Simulation summary

| Compound | System | Theory | Remark | Transition level above valence band of monolayer WSe2 (+2/+1) [eV] | Transition level below conduction band of monolayer WSe2 (+2/+1) [eV] | Transition level above valence band of amorphous HfO2 (+2/+1) [eV] | Transition level below conduction band of amorphous HfO2 (+2/+1) [eV] |
|---|---|---|---|---|---|---|---|
| an O vacancy near the interface of amorphous HfO2 on monolayer WSe2 | 6.3 Å into the amorphous HfO2 from interface 2, at a site bonded to 3 Hf | HSE06+D3(BJ) | one site in one model; one charge is only metastable; the defect moves or rebonds away from this site; not converged with the cell's size; a lower structure may be missing; this method missed its lab check | 4.01 | -2.26 | 6.32 | -0.77 |